Q: What does HISS give for a Si dangling bond (backed by three Si, a centre of the Pb family) with added OH near the interface of SiO2 on Si(001) (model 3) (0.9 Å into the Si from interface 1) (remark: one site in one model; one charge is only metastable; a lower structure may be missing; the passivant also bonds to other atoms; includes a wider rearrangement of the stack; its rebonding leaves an atom further out short of a bond; its depth differs with its charge; the same calculation in HSE06 missed its lab check)?
A: The transition level above valence band of Si (+2/0) is -0.66 eV and the transition level above valence band of Si (+1/0) is -1.25 eV.